Calculated properties

formula	functional	remark	ΔE‡_fwd relative to the local minimum adjoining the TS on the reactant side [eV]	reverse reaction barrier, Eb,rev, from the minimum reached by downhill relaxation from the TS to the product side [eV]
the reaction cyclo[CCCHCHCH]* → CHCHCHCC* on δ-Ni2Si(100)	non-spin-polarized r²SCAN+rVV10//rev-vdW-DF2	the same calculation in rev-vdW-DF2 missed its lab check; these minima needn't be the lowest	1.319	0.214